Computed values

When a Ti atom (bonded to 2 C at 2.08 to 2.09 Å, 1 O at 2.08 Å and 2 Al at 2.86 to 2.91 Å; bonded to the added O; 2.1 Å into the electrode from the electrode's other outer plane) at interstitial O (4.0 Å into the electrode from the electrode's outer plane) in a stack of amorphous HfO2 between Ti3AlC(001) electrodes is calculated with r2SCAN ΔSCF (remark: atoms' shifts narrowly missed their lab check; one small model of the interface; the stack's own moments are left out), the Ti 2p BE shift vs. the same atom without the defect is 0.22 eV.